C at the Σ5 (001) twist boundary in face-centred cubic Ir, most favorable segregation site, 1 solute per 0.74 nm² | DFT (r2SCAN) | Bader charge on the C solute atom: -0.52 e | Voronoi polyhedral volume of the C solute atom: 11.1 Å^3